DFT results

| crystal | symmetry | case | theory | remark | electron work function [eV] |
|---|---|---|---|---|---|
| FeRu3Sc4 | I4/mmm | (100)-oriented surface, 6.7 Å film | DFT-PBEsol | - | 4.2 |
| HfTi2O | - | (100) film, about 9 Å thick (on the ordered crystal's own axes), with Ge for the outermost Ti | hybrid DFT (HSE06) | - | 4.3 |
| Al5NiRh2Ru2 | P4mm | (110)-oriented surface, 6.3 Å film | GAM | - | 4.7 |
| IrRhW2 | - | (110)-oriented slab, about 8 Å thick | HSEsol | - | 4.9 |
| Au3BiInSb | P2_1/m | (010)-oriented surface, 4.1 Å film | AM05 | - | 4.2 |
| Al5Fe4Ir | - | (110)-oriented slab, about 8 Å thick, with Ga for the outermost Al | hybrid DFT (HSE06) | doubtful | 4.8 |
| AlCTi2 | R3m | (11-20)-oriented surface, 4.5 Å film | HISS | - | 3.5 |
| D023 MgAg3 | I4/mmm | (100) surface, 6.1 Å film | r²SCAN+rVV10 | - | 4.2 |
| Al3Cr | P6_3/mmc | (0001)-oriented surface, 6.8 Å film | DFT-PBEsol | - | 4.5 |
| Ta2TiSiC4 | P3m1 | (11-20) surface, 8.2 Å film | DFT (LDA) | - | 4.2 |
| Al5Co4Ir | P4/mmm | (110)-oriented surface, 8.1 Å film | DFT (r2SCAN) | - | 5.0 |
| AuFePd2 | P4/mmm | (110)-oriented surface, 7.8 Å film | hybrid DFT (HSE06) | - | 4.8 |
| Fe2Pt2Ni5 | C2/m | (001) surface, 12.5 Å film | DFT (r2SCAN) | - | 5.1 |
| Al3RhRu2 | P4/mmm | (110)-oriented surface, 8.4 Å film | r²SCAN+D3(BJ) | - | 4.7 |
| AlLa5Zn4 | P4/mmm | (101)-oriented surface, 10.9 Å film | r²SCAN+SOC | - | 3.1 |
| B2ErFe2 | I4/mmm | (100)-oriented surface, 7.1 Å film | DFT-PBEsol | - | 4.4 |
| FeGaV | I4mm | (110)-oriented surface, 14.1 Å film | DFT-PBEsol | - | 4.7 |
| Ni5Pd7 | - | (100)-oriented slab, about 11 Å thick | DFT (r2SCAN) | - | 4.9 |
| Cu3In2 | P-3m1 | (0001)-oriented surface, 21.5 Å film | DFT (LDA) | - | 4.3 |
| Cr4Ni | Fmmm | (010)-oriented surface, 3.9 Å film | DFT (r2SCAN) | - | 4.8 |
| Al2HfTi2 | P4/mbm | (100)-oriented surface, 3.7 Å film | hybrid DFT (HSE06) | - | 4.1 |
| Hf2ScSi2 | P4/mbm | (100)-oriented surface, 10.5 Å film | TM | - | 3.8 |
| CuGaPt2 | I4/mmm | (100)-oriented surface, 4.0 Å film | HISS+SOC | - | 5.0 |
| C4MoTi4 | I4/m | (100)-oriented surface, 13.5 Å film | r²SCAN+SOC | - | 3.8 |
| Ag4Lu | I4/m | (110)-oriented surface, 9.4 Å film | BEEF-vdW | - | 4.4 |
| AgAlCu | P2_1/m | (010)-oriented surface, 8.8 Å film | optPBE-vdW | - | 4.7 |
| CoNb2 | - | (101)-oriented slab, about 10 Å thick, with Ni for the outermost Co | SG4 | - | 4.0 |
| Au2IrMg3 | P4/mmm | (110)-oriented surface, 13.4 Å film | DFT (LDA) | - | 4.4 |
| As2PdY | P4/nmm | (100)-oriented surface, 12.0 Å film | BLYP | - | 3.6 |
| Ga2VZr6 | - | (10-10)-oriented slab, about 13 Å thick (on the ordered crystal's own axes), with Al for the outermost Ga | DFT-PBEsol | - | 3.7 |
| AsYZr | I4/mmm | (100)-oriented surface, 4.0 Å film | HISS | - | 3.6 |
| Hf2PtV | P4/mmm | (110)-oriented surface, 4.6 Å film | BLYP | - | 3.1 |